First-principles data

HSE06 gives Ti3NbW2Ag2 in Pmm2 (at 3 GPa) an average DOS within approximately ±0.2 eV of the Fermi level of 0.776 states/eV per atom. rSCAN predicts that monoclinic Ni2CoSe4 in C2/m, #12 (under biaxial strain of +1% in the (010) plane) has an average DOS within approximately ±0.2 eV of the Fermi level of 0.584 states/eV per atom. PBEsol predicts that orthorhombic Mn3P in Cmcm, #63 (remark: not the ground state) has an average DOS within approximately ±0.2 eV of the Fermi level of 0.891 states/eV per atom, a spin polarization near the Fermi level of -19.32 % and a maximum local spin moment of 1.834 μB. r2SCAN gives TaHf2Cr4Mo in Pmmm (on the lattice of TaNb2Cr4Mo) an average DOS within approximately ±0.2 eV of the Fermi level of 1.076 states/eV per atom, a shear modulus (VRH average) of 41.34 GPa, a polycrystalline Young's modulus (Hill) of 116.8 GPa, a Voigt-Reuss-Hill Poisson ratio ν_VRH of 0.413, an aggregate compressional wave velocity VP of 4.795 km/s and a transverse wave speed cT in a polycrystalline solid of 1.847 km/s.